At the r2SCAN+rVV10 level, the band of the bend of OH bonded to two Hf (the higher in wavenumber of 2 such; 3 modes per cell) on hydroxylated (1̄11)-oriented monoclinic HfO₂ surface with 2.3 × 10¹⁴ terminal and 2.3 × 10¹⁴ bridging OH per cm² (lateral cell size 1.3 nm²) (remark: not checked against measurements) shows a per-cell infrared absorption intensity for light polarized normal to the surface of 1.8 km/mol.

At the DFT (PBEsol) level, the band of the torsion of SiH bonded to Ge (mixed with the bend of H bonded to Ge and Si; one mode per cell) at the reacting site after the step SiH3* → SiH* + H2(g) (at two bonded surface atoms (Ge-SiH3 and Ge-H)) on H-terminated Ge(110) (apart from the reaction site) (lateral cell size 1.4 nm²) (remark: not checked against measurements; the product may have lower forms) shows a per-cell infrared absorption intensity for light polarized normal to the surface of 0.3 km/mol.

According to DFT (PBEsol), the band of the skeletal bend at C bonded to four Si (mixed with the motion of the slab's own bonds; one mode per cell) at the reacting site after the step Si2H6(g) → Si2H5* + H* (at the two atoms of one dimer (bare Si and bare C)) on (2×1) reconstruction of clean Si(001) (lateral cell size 2.4 nm²) (remark: not checked against measurements; the product may have lower forms; rough, from few k-points) has an integrated IR absorption intensity per cell, summed over both in-plane polarisations of 390 km/mol.

According to DFT (PBEsol), the band of the Ge-H stretch of GeH bonded to Ge and two Si (one mode per cell) at the reacting site after the step Si-H* + MoO2Cl2 → Si-MoO2Cl* + HCl on (2×1)-reconstructed Si₀.₅Ge₀.₅(100) surface with each dimer atom capped by a single H (lateral cell size 1.2 nm²) (remark: not checked against measurements; one random arrangement of the alloy; the product may have lower forms; rough, from few k-points) has an integrated IR absorption intensity per cell, summed over both in-plane polarisations of 61 km/mol.

At the r2SCAN+rVV10 level, the band of the S-H stretch of SH bonded to Zn (the lower in wavenumber of 2 such; one mode per cell) on H₂S-covered zinc-blende ZnS(110) (one molecule per topmost Zn, degree of dissociation into SH and H equal to 1/3) (lateral cell size 1.2 nm²) (remark: not checked against measurements) shows a per-cell infrared absorption intensity for light polarized normal to the surface of 6.1 km/mol.

At the r2SCAN+rVV10 level, the band of the scissor of NH2 bonded to Al (the lower in wavenumber of 2 such; 6 modes per cell) on AlN(0001) with three NH₂ and one NH₃ per four surface Al atoms (one adsorbate on each) (lateral cell size 1.0 nm²) (remark: not checked against measurements; the slab has an unscreened polarization field) shows a per-cell infrared absorption intensity for light polarized normal to the surface of 83 km/mol.

At the r2SCAN+rVV10 level, the band of the antisymmetric Mo-O stretch of O bonded to Mo and Si (mixed with the Si-O stretch of OH bonded to Si; one mode per cell) at the reacting site after the step O-H* + O-MoCl4* → (O)2MoCl3* + HCl (earlier: MoCl5 binds at O-H and loses Cl as HCl) on amorphous SiO2 with 4.1 OH per nm² (1.5 nm² cell) (remark: not checked against measurements; one small patch, and a learned potential made the glass; the product may have lower forms) shows a per-cell infrared absorption intensity for light polarized normal to the surface of 1.1 km/mol.

According to DFT (PBEsol), the band of the C-H stretch of CH3 bonded to N (mixed with the symmetric C-H stretch of CH2 bonded to C and N; the 4th highest in wavenumber of 4 such; 2 modes per cell) at the reacting site after the step N-H* + Hf(NEtMe)4 → N-Hf(NEtMe)3* + HNEtMe on β-Si₃N₄(0001) functionalized with NH₂ at 6.0/nm² and NH at 6.0/nm² (lateral cell size 1.5 nm²) (remark: not checked against measurements; the product may have lower forms) has a per-cell infrared absorption intensity for light polarized normal to the surface of 13 km/mol.